DFT results

Calculations on the BaPtZn3(100) surface (I4mm, #107) (film thickness 6.6 Å) with DFT-PBEsol yield a ⟨d_NN⟩ of 2.663 Å, a slab thickness between the outermost nuclei of 4.491 Å and a shortest interatomic distance of 2.479 Å.
With DFT-PBEsol, we obtain for Ca3Y3P3TeS2 (Cm, #8) a mean atomic volume of 24 Å^3/atom.
With HISS+SOC, we obtain for the Cs2TlCl5(100) surface (I4mm, #107) (film thickness 15.4 Å) a calculated smallest valence-to-conduction band gap at the same k-point of 4.092 eV.
With OFR2, we obtain for Ba2Hf2ZrO8 (C2/m, #12) a m_e* of 1.34 m₀.
Calculations on In3Ga3Se5Te (P3m1, #156) with r²SCAN+D3(BJ) yield a calculated widest DOS gap near the Fermi level E_F of 0.751 eV and a calculated gap between the highest occupied and lowest unoccupied levels of 0.751 eV.
Calculations on a neutral Cd monovacancy (site 1 of 2) in CdZn2O3 (Pm, #6) (relative to the pure elements, supercell of 24 atoms) with mBEEF (remark: doubtful: it includes the strain energy of another functional's geometry) yield a formation energy of 4.6 eV.
With DFT-PBEsol, we obtain for RbHg2InTe4 (I222, #23) (remark: without LO-TO splitting) a highest-frequency Γ mode without LO–TO splitting of 191 cm-1.
With r²SCAN+D4, we obtain for a neutral Ga monovacancy (next to 4 N) in InGa2N2As (P3m1, #156) (calculated in a cell of 48 atoms) (remark: doubtful) a total spin magnetic moment of the cell of 0.997 μ_B.
With DFT-HSE06, we obtain for a neutral N vacancy (site 3 of 3) in Zr4NbN5 (R-3m) (30-atom cell, from the pure elements) (remark: doubtful: it includes the strain energy of another functional's geometry) a formation energy of 3.3 eV.
Calculations on Te-site Bi (site 5 of 7) in MgCd5HgTe7 (P1, #1) (substitution level 1/14) with WC yield a calculated widest DOS gap near the Fermi level E_F of 0.269 eV and a calculated gap between the highest occupied and lowest unoccupied levels of 0.000 eV.
With HSE12s, we obtain for the MnGaGe(001) surface (I4/mmm, #139) (film thickness 11.5 Å) (remark: doubtful: it includes the strain energy of another functional's geometry) a surface energy of 0.7 J/m².
With HSE06+D3(BJ), we obtain for a neutral S monovacancy (site 1 of 3) in platinum sesquisulfide (Pt2S3) (R-3m, #166) (30-site supercell, μ_S at the S-rich limit) (remark: doubtful: it includes the strain energy of another functional's geometry) a formation energy of 2.8 eV.
With HLE16, we obtain for a neutral Sr monovacancy in Sr2ScNbO6 (C2/m, #12) (calculated in a cell of 30 atoms) a total spin magnetic moment of the cell of 2 μ_B and a maximum atom-resolved spin moment of 0.416 μ_B.
With DFT-HSE06, we obtain for Cs2InBr3Cl2 (Cm, #8) (remark: doubtful: this method may have relaxed the cell to another structure than the given one) an E_mix (ref. Cs2InCl5 and Cs2InBr5, both I4mm) of 1.136 meV atom⁻¹.
With HSE06+D3(BJ), we obtain for an atomically thin sheet of BiSb2Te4 (R-3m, #166) (2L) a vacuum work function of 4.3 eV.
Calculations on N-site H in Hf2ZrCN2 (C2/m, #12) (substitution level 1/10) with r²SCAN+rVV10 yield an energy of substitution of 3.5 eV.
Calculations on Ag4B4TeSSe6 (P1, #1) with DFT-PBEsol yield a mean atomic volume of 19 Å^3/atom.
With DFT-HSE06, we obtain for the WAlO4(110) surface (C2/m, #12) (film thickness 9.7 Å) a VBM depth below vacuum of 6.1 eV.
With r²SCAN+rVV10, we obtain for Ir-site Ni in VMnIr2 (P4/mmm, #123) (substitution level 1/16) (remark: doubtful) a near-Fermi-level density of states (DOS, window half-width ≈ 0.4 eV) of 0.821 states/eV per atom, a spin polarization near E_F of -32.84 %, a total spin magnetic moment of the cell of 15.34 μ_B and a maximum atom-resolved spin moment of 3.227 μ_B.
With rev-vdW-DF2, we obtain for Ga-site Ru in beta-gallium(II) sulfide (P63/mmc, #194) (substitution level 1/16) (remark: doubtful) a total spin magnetic moment of the cell of 0.034 μ_B and a maximum atom-resolved spin moment of 0.034 μ_B.
Calculations on Rh7In3 (C2/m, #12) with DFT-PBEsol yield a near-Fermi-level density of states (DOS, window half-width ≈ 0.2 eV) of 1.117 states/eV per atom, a VRH shear modulus G of 73.74 GPa, a Hill Young's modulus E_H of 197.8 GPa, a Poisson's ratio (Voigt–Reuss–Hill average) of 0.342, a longitudinal wave speed c_L in a polycrystal of 5.128 km/s and a polycrystalline shear wave velocity of 2.516 km/s.
Calculations on ZrTi2NiSi4 (Pm) with DFT-HSE06 yield a near-Fermi-level density of states (DOS, window half-width ≈ 0.4 eV) of 0.378 states/eV per atom.
With MACE-MPA-0 (machine-learned potential), we obtain for neutral N in an interstitial position in ZrNb2Fe9 (R-3m, #166) (relative to the pure elements, supercell of 36 atoms) a formation energy of -0.2 eV.
Calculations on the BaAu2GeTe4(010) surface (I222, #23) (film thickness 7.9 Å) with DFT-HSE06 yield a calculated smallest valence-to-conduction band gap at the same k-point of 1.944 eV.
Calculations on a neutral S antisite on the Sn site in PbSnSTe (P-1, #2) (relative to the pure elements, supercell of 32 atoms) with DFT-PBEsol yield a formation energy of 1.7 eV.
With r²SCAN+D3(BJ)-ATM+SOC, we obtain for BaAu4As2 (C2/m, #12) a near-Fermi-level density of states (DOS, window half-width ≈ 0.2 eV) of 0.243 states/eV per atom.
Calculations on cesium strontium bromide (CsSrBr3) (R-3, #148) with PET-OMAD-S+D3(BJ) (machine-learned potential) yield a mean atomic volume of 39 Å^3/atom.
Calculations on a neutral Bi antisite on the I site in PrBi2O4I (P4/mmm, #123) (relative to the pure elements, supercell of 32 atoms) with DFT-r2SCAN yield a formation energy of 3.2 eV.
With DFT-HSE06, we obtain for the (100) surface of Hf4AlP (I422) (13.1 Å film) a near-Fermi-level density of states (DOS, window half-width ≈ 0.2 eV) of 0.374 states/eV per atom.
Experimentally, Pb0.8Sn0.2Te (alloy, Fm-3m) has a band gap of 0.21 eV (300 K, p-type, near-surface region, from extrapolation of capacitance curve, electrolyte capacitance-voltage). With HSE03, we obtain for the Pb4SnTe5(100) surface (Immm, #71) (film thickness 6.8 Å) (remark: doubtful: the gap is so narrow that the bands may be crossed or inverted) a calculated smallest valence-to-conduction band gap at the same k-point of 0.099 eV.
With DFT-HSE06, we obtain for Y6P5As (C2/m, #12) a near-Fermi-level density of states (DOS, window half-width ≈ 0.4 eV) of 0.062 states/eV per atom.
Calculations on Nb2CoRh (C2/m) with DFT (LDA) yield a calculated bandgap of 0.0 eV.